DFT results

With SevenNet-0 (machine-learned potential), we obtain for CrCo8 (space group I4/mmm) a shear modulus (Hill average) of 57.14 GPa, a Young's modulus (Hill average) of 148.4 GPa, an elastic constant C11 of 214.4 GPa, an elastic constant C12 of 38.35 GPa, an elastic constant C13 of 106.4 GPa and an elastic constant C33 of 181.9 GPa. Calculations on SiCl3 (space group R-3) (ε_biax = -2.4% in the (0001) plane) with HSE06+D3 yield a strain normal to the (0001) plane of 0.440 %.